Relaxed structures from a DFT study of Cu on Si's site at the Si core of the 90° Shockley partial in SiC (F-43m)

They can include metastable forms and reference structures, such as a clean host or a free molecule. Learned potentials proposed many of the starting structures, and made any amorphous part.

The defect in the dipole's cell (C288CuSi287, charge +1), relaxed in r2SCAN:
576
Lattice="15.0888 -15.1411 0.0158 16.9147 15.1411 -0.0209 0 0 12.3218" pbc="T T T"
C 15.719 -12.927 0.012
Si 17.467 -12.284 0.014
C 12.057 -10.417 0.012
C 17.4 -10.398 0.011
Si 13.838 -9.78 0.011
C 8.443 -7.885 0.018
C 13.824 -7.884 0.007
C 19.14 -7.87 0.006
Si 15.608 -7.256 0.006
Si 20.908 -7.252 0.005
Si 10.24 -7.245 0.007
C 15.644 -5.364 0.004
C 20.928 -5.38 0.007
Si 22.701 -4.784 0.022
Si 6.613 -4.692 0.012
Si 17.432 -4.735 0.002
C 22.753 -2.899 0.023
C 27.849 -2.916 0.007
C 6.556 -2.789 0.009
C 12.181 -2.822 0
Si 2.887 -2.197 0.011
Si 14.022 -2.205 0
C 2.637 -0.309 0.03
C 14.257 -0.315 0.002
Si 0.823 0.322 0.003
Si 6.145 0.384 0.017
Si 10.906 0.49 0.02
C 16.263 2.21 -0.004
C 27.271 2.156 0.005
Si 29.047 2.828 -0.005
C 12.847 4.75 0.001
C 18.148 4.733 -0.001
C 23.548 4.68 0.028
Si 25.352 5.327 0.005
Si 14.621 5.372 -0.001
Si 19.948 5.354 0.004
C 9.342 7.243 -0.002
C 14.631 7.25 0.004
C 19.968 7.254 0.002
Si 11.106 7.854 0.019
Si 16.4 7.886 -0.001
Si 21.759 7.888 0.007
C 11.084 9.716 0.047
C 16.366 9.773 -0.005
C 21.741 9.795 -0.004
Si 12.83 10.356 0.005
Si 18.132 10.408 -0.008
C 18.041 12.299 -0.015
Si 14.475 12.907 -0.018
Si 23.543 2.754 0.064
Si 24.525 -2.322 0.17
C 25.058 -0.499 0.606
C 26.593 -0.494 1.316
Cu 8.656 0.433 1.3
C 13.059 -12.936 1.547
C 14.742 -10.407 1.55
C 20.04 -10.371 1.538
Si 16.508 -9.771 1.549
C 11.131 -7.89 1.549
C 16.493 -7.885 1.546
C 21.779 -7.881 1.542
Si 12.93 -7.257 1.548
Si 18.263 -7.251 1.545
C 12.964 -5.354 1.546
C 18.292 -5.369 1.543
Si 20.067 -4.752 1.545
Si 9.361 -4.67 1.519
Si 14.771 -4.733 1.544
C 20.148 -2.868 1.538
C 14.872 -2.839 1.542
C 9.394 -2.735 1.474
Si 11.289 -2.173 1.52
Si 16.691 -2.208 1.536
C 22.169 -0.382 1.487
C 11.586 -0.282 1.543
C 16.92 -0.32 1.52
Si 13.436 0.345 1.535
Si 18.753 0.311 1.495
Si 30.181 0.311 1.511
C 3.279 2.229 1.537
C 13.614 2.222 1.534
C 18.951 2.198 1.525
C 8.45 2.399 1.524
Si 20.791 2.803 1.531
Si 5.001 2.902 1.516
Si 10.181 2.937 1.547
Si 15.41 2.851 1.535
C 15.485 4.735 1.539
C 20.843 4.708 1.542
C 26.244 4.664 1.539
C 10.223 4.793 1.539
Si 6.703 5.404 1.516
Si 11.987 5.383 1.546
Si 17.27 5.368 1.538
C 22.667 7.249 1.55
C 17.289 7.258 1.54
Si 13.749 7.874 1.547
Si 19.072 7.89 1.54
C 13.717 9.75 1.548
C 19.046 9.788 1.536
Si 15.467 10.396 1.536
Si 20.827 10.429 1.535
C 15.378 12.281 1.524
Si 17.117 12.929 1.523
C 16.901 14.821 1.518
Si 14.82 -12.296 1.551
Si 11.132 -9.808 1.553
Si 23.548 -7.29 1.551
Si 7.544 -7.238 1.56
C 23.544 -5.444 1.558
C 7.549 -5.304 1.55
Si 25.294 -4.836 1.625
C 3.84 -2.811 1.555
Si 21.924 -2.271 1.552
Si 26.968 -2.329 1.554
Si 5.628 -2.154 1.565
C 5.385 -0.26 1.597
Si 3.499 0.347 1.554
Si 26.271 2.725 1.552
Si 22.652 5.325 1.567
C 11.99 7.244 1.556
C 25.265 -2.994 1.715
C 24.383 2.106 1.656
Si 23.919 0.232 1.868
C 29.286 -0.337 3.011
Si 21.336 0.268 3.016
Si 27.406 0.264 2.963
Si 7.592 2.972 3.046
C 15.725 -12.927 3.089
Si 17.472 -12.284 3.092
C 12.053 -10.425 3.089
C 17.4 -10.403 3.089
Si 13.836 -9.784 3.088
Si 19.153 -9.76 3.085
C 8.442 -7.889 3.097
C 13.824 -7.889 3.086
C 19.134 -7.889 3.084
Si 15.608 -7.258 3.085
Si 20.896 -7.27 3.083
Si 10.236 -7.239 3.086
C 15.645 -5.367 3.082
C 20.904 -5.414 3.085
C 10.255 -5.309 3.076
Si 22.67 -4.843 3.091
Si 6.651 -4.654 3.097
Si 12.076 -4.707 3.083
Si 17.431 -4.736 3.081
C 22.676 -3.018 3.088
C 27.853 -2.902 3.101
C 12.148 -2.8 3.083
C 17.531 -2.848 3.076
C 6.643 -2.687 3.099
Si 2.878 -2.201 3.088
Si 14.007 -2.198 3.08
Si 19.323 -2.224 3.074
Si 8.562 -2.119 3.055
C 2.649 -0.307 3.083
C 9.04 -0.287 3.114
C 14.238 -0.31 3.081
C 19.539 -0.336 3.052
Si 0.835 0.323 3.069
Si 16.078 0.325 3.068
Si 10.787 0.391 3.095
C 16.268 2.21 3.07
C 21.654 2.155 3.094
C 27.247 2.162 3.064
C 5.846 2.334 3.081
C 11.008 2.254 3.079
Si 18.078 2.84 3.068
Si 29.036 2.817 3.06
Si 12.781 2.865 3.082
C 12.844 4.74 3.085
C 18.153 4.733 3.075
C 23.544 4.679 3.128
C 7.576 4.82 3.067
Si 25.352 5.323 3.087
Si 9.344 5.407 3.076
Si 14.617 5.367 3.082
Si 19.953 5.355 3.081
C 14.63 7.246 3.084
C 9.34 7.257 3.083
C 19.975 7.261 3.079
Si 11.11 7.852 3.102
Si 16.398 7.884 3.08
Si 21.77 7.898 3.085
C 11.093 9.702 3.129
C 16.364 9.771 3.076
C 21.763 9.823 3.077
Si 12.83 10.36 3.094
Si 18.129 10.406 3.073
C 18.036 12.297 3.064
Si 14.47 12.917 3.055
Si 6.009 0.5 3.189
Si 23.532 2.755 3.185
Si 24.358 -2.346 3.267
C 23.843 -0.513 3.731
C 22.301 -0.501 4.402
Si 8.151 0.539 4.421
C 26.737 -0.38 4.547
C 13.044 -12.94 4.622
Si 14.813 -12.301 4.627
C 14.738 -10.411 4.629
C 20.034 -10.366 4.635
Si 11.151 -9.786 4.63
Si 16.505 -9.774 4.628
C 11.141 -7.878 4.624
C 16.49 -7.888 4.626
C 21.777 -7.87 4.628
Si 12.935 -7.252 4.624
Si 18.259 -7.254 4.623
Si 23.547 -7.277 4.639
Si 7.543 -7.242 4.639
C 12.97 -5.352 4.617
C 18.287 -5.375 4.622
C 23.546 -5.425 4.644
C 7.549 -5.31 4.636
Si 20.061 -4.764 4.622
Si 9.363 -4.679 4.63
Si 14.773 -4.731 4.619
C 20.134 -2.891 4.618
C 3.815 -2.832 4.626
C 14.876 -2.839 4.613
C 9.396 -2.746 4.637
Si 21.906 -2.328 4.61
Si 26.963 -2.271 4.631
Si 5.585 -2.166 4.633
Si 11.285 -2.155 4.644
Si 16.691 -2.206 4.613
C 16.916 -0.318 4.605
Si 3.435 0.343 4.638
Si 13.419 0.344 4.635
Si 18.73 0.315 4.594
Si 30.16 0.309 4.569
C 3.264 2.23 4.623
C 13.63 2.223 4.617
C 18.939 2.204 4.612
C 8.437 2.342 4.598
Si 15.418 2.849 4.614
Si 20.771 2.818 4.618
Si 26.341 2.804 4.637
Si 4.986 2.909 4.634
Si 10.197 2.927 4.616
C 15.49 4.735 4.619
C 20.836 4.718 4.625
C 26.28 4.708 4.622
C 10.215 4.782 4.615
Si 22.645 5.336 4.649
Si 6.695 5.417 4.609
Si 11.985 5.38 4.628
Si 17.273 5.366 4.618
C 11.989 7.242 4.639
C 17.29 7.256 4.619
C 22.663 7.254 4.631
Si 13.75 7.872 4.627
Si 19.071 7.885 4.62
C 13.72 9.744 4.627
C 19.04 9.78 4.614
Si 15.467 10.398 4.615
Si 20.818 10.416 4.616
C 15.377 12.287 4.602
Si 17.118 12.931 4.602
C 16.901 14.824 4.582
Si 25.303 -4.823 4.683
C 25.28 -2.972 4.739
C 5.214 -0.288 4.674
C 11.561 -0.265 4.669
C 24.558 2.14 4.741
Si 24.99 0.259 4.953
C 7.789 -0.295 6.049
Si 21.508 0.26 6.045
Si 8.318 -2.155 6.117
Si 19.333 -2.22 6.149
C 14.284 -0.314 6.147
C 19.622 -0.337 6.097
C 29.369 -0.339 6.126
Si 16.085 0.324 6.143
Si 27.572 0.263 6.081
C 21.685 2.157 6.135
Si 7.58 2.958 6.135
C 7.575 4.805 6.143
C 18.038 12.299 6.147
Si 14.476 12.908 6.143
C 15.715 -12.928 6.17
Si 17.46 -12.283 6.175
C 12.057 -10.418 6.172
C 17.397 -10.397 6.17
Si 13.839 -9.781 6.171
Si 19.147 -9.74 6.166
C 8.444 -7.887 6.179
C 13.825 -7.885 6.166
C 19.138 -7.868 6.165
Si 15.609 -7.255 6.166
Si 10.243 -7.25 6.166
Si 20.905 -7.245 6.166
C 15.644 -5.363 6.162
C 20.927 -5.375 6.168
C 10.274 -5.337 6.153
Si 22.701 -4.782 6.183
Si 6.601 -4.706 6.176
Si 12.09 -4.72 6.158
Si 17.432 -4.734 6.161
C 22.753 -2.898 6.183
C 27.85 -2.915 6.168
C 6.526 -2.812 6.173
C 12.191 -2.824 6.151
C 17.533 -2.843 6.155
Si 2.882 -2.2 6.174
Si 14.029 -2.199 6.154
C 2.638 -0.309 6.186
Si 0.82 0.323 6.16
Si 6.034 0.367 6.211
C 16.272 2.211 6.154
C 27.272 2.156 6.166
C 5.873 2.259 6.16
C 11.072 2.354 6.157
Si 18.076 2.843 6.152
Si 23.543 2.754 6.225
Si 29.048 2.827 6.155
Si 12.826 2.906 6.159
C 18.151 4.733 6.16
C 23.548 4.68 6.189
C 12.867 4.769 6.166
Si 25.352 5.326 6.166
Si 9.342 5.4 6.154
Si 14.631 5.382 6.162
Si 19.949 5.353 6.165
C 9.34 7.25 6.16
C 14.638 7.258 6.166
C 19.966 7.251 6.163
Si 11.106 7.859 6.181
Si 16.403 7.889 6.16
Si 21.756 7.882 6.168
C 11.084 9.719 6.208
C 16.367 9.776 6.157
C 21.732 9.785 6.159
Si 12.831 10.358 6.166
Si 18.131 10.408 6.155
Si 24.525 -2.322 6.331
Si 10.914 0.509 6.272
C 25.058 -0.499 6.767
Si 8.811 0.517 7.346
C 26.594 -0.493 7.477
C 9.414 -2.745 7.615
C 22.167 -0.381 7.648
C 8.45 2.327 7.643
C 13.059 -12.936 7.708
Si 14.819 -12.297 7.713
C 14.742 -10.407 7.711
C 20.029 -10.361 7.696
Si 11.133 -9.81 7.713
Si 16.507 -9.771 7.711
C 11.133 -7.893 7.708
C 16.492 -7.884 7.707
C 21.774 -7.872 7.703
Si 12.931 -7.259 7.707
Si 23.546 -7.285 7.713
Si 7.546 -7.238 7.721
Si 18.262 -7.249 7.706
C 12.967 -5.356 7.704
C 18.291 -5.367 7.703
C 23.543 -5.44 7.72
C 7.553 -5.304 7.71
Si 9.37 -4.675 7.671
Si 14.772 -4.732 7.703
Si 20.066 -4.75 7.707
C 20.146 -2.866 7.699
C 3.828 -2.818 7.719
C 14.876 -2.837 7.7
Si 21.923 -2.27 7.713
Si 26.968 -2.328 7.715
Si 5.609 -2.15 7.735
Si 11.335 -2.159 7.676
Si 16.694 -2.205 7.695
C 11.753 -0.299 7.723
C 16.927 -0.318 7.679
Si 3.476 0.344 7.732
Si 13.498 0.332 7.701
Si 18.756 0.312 7.655
Si 30.183 0.312 7.672
C 3.259 2.229 7.698
C 13.646 2.221 7.697
C 18.955 2.2 7.687
Si 26.271 2.724 7.713
Si 20.792 2.804 7.693
Si 4.974 2.913 7.687
Si 15.425 2.853 7.697
Si 10.2 2.958 7.687
C 15.494 4.738 7.701
C 20.844 4.708 7.703
C 26.245 4.663 7.7
C 10.219 4.802 7.701
Si 22.653 5.325 7.728
Si 6.691 5.417 7.678
Si 11.99 5.388 7.704
Si 17.275 5.369 7.7
C 11.99 7.248 7.717
C 22.668 7.249 7.711
C 17.291 7.259 7.701
Si 13.75 7.877 7.707
Si 19.072 7.89 7.701
C 13.717 9.752 7.709
C 19.044 9.786 7.697
Si 15.467 10.397 7.697
Si 20.823 10.426 7.698
C 15.378 12.282 7.685
Si 17.117 12.93 7.686
C 16.905 14.822 7.68
Si 25.294 -4.834 7.786
C 5.314 -0.262 7.782
C 24.383 2.106 7.817
C 25.265 -2.992 7.876
Si 23.918 0.232 8.028
C 9.123 -0.285 9.026
Si 27.406 0.264 9.124
Si 19.15 -9.756 9.248
C 13.824 -7.888 9.248
C 19.132 -7.886 9.247
Si 15.608 -7.257 9.247
Si 20.895 -7.268 9.246
Si 10.239 -7.24 9.245
C 15.644 -5.366 9.244
C 20.903 -5.413 9.247
C 10.261 -5.314 9.231
Si 12.083 -4.713 9.242
Si 17.431 -4.735 9.243
C 22.675 -3.017 9.249
C 12.168 -2.811 9.244
C 17.53 -2.846 9.239
Si 14.024 -2.197 9.242
Si 19.323 -2.222 9.237
Si 8.608 -2.112 9.185
C 19.538 -0.334 9.215
C 29.287 -0.336 9.172
Si 0.834 0.323 9.239
Si 16.101 0.325 9.239
Si 21.336 0.269 9.178
Si 10.874 0.351 9.217
C 11.016 2.239 9.215
C 16.277 2.211 9.237
C 27.247 2.162 9.226
C 5.819 2.359 9.23
Si 18.083 2.842 9.232
Si 29.037 2.817 9.223
Si 12.788 2.861 9.228
Si 7.568 2.964 9.182
C 12.845 4.737 9.241
C 18.156 4.735 9.238
C 7.577 4.813 9.208
Si 25.353 5.323 9.248
Si 9.339 5.409 9.235
Si 14.618 5.366 9.24
Si 19.956 5.357 9.243
C 14.63 7.246 9.245
C 9.339 7.258 9.244
C 19.978 7.264 9.241
Si 16.398 7.884 9.241
Si 21.773 7.902 9.246
C 16.364 9.771 9.238
C 21.767 9.828 9.237
Si 18.129 10.406 9.235
C 18.035 12.296 9.228
Si 14.47 12.917 9.217
C 15.721 -12.927 9.254
Si 17.468 -12.285 9.259
C 12.053 -10.425 9.251
C 17.398 -10.402 9.252
Si 13.836 -9.784 9.25
C 8.443 -7.888 9.258
Si 22.67 -4.842 9.253
Si 6.657 -4.643 9.255
C 27.853 -2.902 9.263
C 6.658 -2.67 9.252
Si 2.876 -2.199 9.255
C 2.641 -0.307 9.262
C 14.288 -0.311 9.258
C 21.654 2.156 9.256
Si 23.532 2.755 9.346
C 23.545 4.679 9.29
Si 11.108 7.852 9.262
C 11.093 9.702 9.29
Si 12.83 10.36 9.255
Si 24.357 -2.346 9.428
Si 6.023 0.509 9.357
C 23.842 -0.513 9.892
Si 8.131 0.519 10.34
C 22.301 -0.501 10.564
C 26.737 -0.381 10.708
Si 30.159 0.308 10.733
C 8.428 2.328 10.7
Si 10.172 2.911 10.736
C 16.898 14.823 10.748
C 13.044 -12.94 10.785
Si 14.813 -12.301 10.792
C 14.738 -10.411 10.792
C 20.034 -10.362 10.797
Si 11.151 -9.785 10.792
Si 16.506 -9.774 10.791
C 11.141 -7.876 10.786
C 16.49 -7.888 10.788
C 21.78 -7.877 10.787
Si 12.935 -7.252 10.787
Si 18.259 -7.254 10.787
Si 23.548 -7.279 10.801
Si 7.545 -7.237 10.799
C 12.97 -5.353 10.782
C 18.287 -5.375 10.785
C 23.546 -5.426 10.806
C 7.555 -5.303 10.794
Si 20.06 -4.765 10.785
Si 25.303 -4.824 10.845
Si 9.371 -4.678 10.781
Si 14.774 -4.732 10.784
C 20.133 -2.891 10.781
C 3.827 -2.826 10.786
C 9.424 -2.755 10.772
C 14.877 -2.84 10.782
Si 21.906 -2.328 10.771
Si 26.962 -2.272 10.793
Si 11.297 -2.18 10.795
Si 16.693 -2.206 10.78
Si 5.601 -2.142 10.793
C 11.571 -0.285 10.815
C 16.922 -0.319 10.78
Si 3.454 0.339 10.816
Si 13.446 0.343 10.79
Si 18.734 0.315 10.763
C 3.266 2.229 10.788
C 13.621 2.221 10.778
C 18.941 2.205 10.777
Si 15.417 2.85 10.775
Si 20.772 2.819 10.781
Si 26.341 2.805 10.798
Si 4.986 2.913 10.786
C 15.487 4.734 10.78
C 20.837 4.719 10.788
C 26.28 4.709 10.783
C 10.213 4.769 10.768
Si 22.647 5.338 10.81
Si 6.7 5.404 10.763
Si 11.979 5.374 10.781
Si 17.273 5.366 10.779
C 11.987 7.236 10.798
C 17.29 7.256 10.78
C 22.665 7.257 10.792
Si 13.748 7.868 10.786
Si 19.072 7.887 10.781
C 13.719 9.742 10.788
C 19.044 9.782 10.775
Si 15.466 10.396 10.776
Si 20.824 10.424 10.775
C 15.376 12.286 10.764
Si 17.116 12.931 10.764
C 25.28 -2.973 10.9
C 5.223 -0.274 10.856
C 24.558 2.141 10.902
Si 24.989 0.258 11.114
C 7.983 -0.301 11.997
Si 8.367 -2.134 12.246
Si 21.51 0.26 12.208
Si 27.57 0.263 12.242
Si 19.152 -9.743 12.329
C 10.269 -5.33 12.318
Si 12.087 -4.721 12.324
C 17.534 -2.845 12.32
Si 19.334 -2.221 12.312
C 19.625 -0.338 12.261
C 29.366 -0.34 12.288
Si 16.077 0.323 12.313
C 21.686 2.157 12.297
C 5.892 2.26 12.309
C 11.009 2.307 12.306
Si 18.073 2.843 12.314
Si 7.606 2.92 12.282
Si 12.798 2.887 12.314
C 7.585 4.788 12.297
Si 9.346 5.389 12.312
